Calculated properties

Q: What does PBEsol on HSE06 geometries give for Fe_Al in alpha-alumina (space group No. 167) (charge +2, spin 3/2, about C3 symmetry, nucleus: Al with 6 O at 1.85 to 1.95 Å, 3.3 Å from the atom with the most spin, mean of 3 alike)?
A: The quadrupole coupling eQVzz/h of ²⁷Al is 3.39 MHz and the net spin on the atom (in its Voronoi cell) is 0.003 electrons.